{"compound": "amorphous ZnSnO3", "system": "reaction Sn-O + H2O → Sn-OH + H-O of one molecule with one Sn-O bond, at one 2.02 Å bond picked for a low transition state, with the attacked Sn bonded to 5 O, and the leaving O to 1 Zn and 2 Sn at angles of 117° and 141° to the bond", "method": "r2SCAN+rVV10", "remark": "barely checked against measurements; a learned potential made the glass; other bonds change too; probably about 0.2 eV too low, to judge by coupled cluster on molecules; the search is unsure in glasses with a metal; the energy may include a settling of the glass", "transition-state energy relative to the gas-phase molecule and pristine glass [eV]": 0.29}
{"compound": "hydroxylated rutile SnO2(110), with 4.7 terminal OH and 4.7 bridging OH per nm²", "system": "reaction O-H* + GaCl3 → O-GaCl2* + HCl (first ligand exchange), 1.29 nm² cell", "method": "RPBE//r2SCAN+rVV10", "remark": "r2SCAN+rVV10 missed its lab check on barriers; a lower path may exist; sensitive to the slab's thickness", "E_TS relative to separated reactants [eV]": 0.58, "E_a,rev (from adsorbed products) [eV]": 0.27}
{"compound": "fluorinated wurtzite ZnO(10-10), with 11.9 F per nm²", "system": "ligand transfer F* + CH3COCl → Cl* + CH3COF, which hands Cl to a top Zn atom (originally bonded to 4 F and 1 O), 1.34 nm² cell", "method": "RPBE//r2SCAN+rVV10", "remark": "r2SCAN+rVV10 missed its lab check on barriers; a higher saddle may lie on the way; the barrier may be largely the molecule's release from another site; the surface is metastable, as it has a lower form", "transition state energy with respect to the separated reactants [eV]": 0.99, "reverse activation barrier relative to the adsorbed products [eV]": 1.12}
{"compound": "glassy GeSe2", "system": "reaction Se-Se + CH3OH → Se-OCH3 + H-Se of one molecule with one Se-Se bond, at one 2.36 Å bond picked for a low transition state, with the attacked Se bonded to 1 Ge and 1 Se, and the leaving Se to 1 Se and 1 Ge at an angle of 101° to the bond", "method": "r2SCAN on r2SCAN+rVV10 geometries", "remark": "barely checked against measurements; a learned potential made the glass; probably about 0.2 eV too low, to judge by coupled cluster on molecules; a higher saddle may lie on the way", "transition-state energy relative to the gas-phase molecule and pristine glass [eV]": 1.68, "E_TS − E(lowest state of the molecule beside the bond) [eV]": 1.70}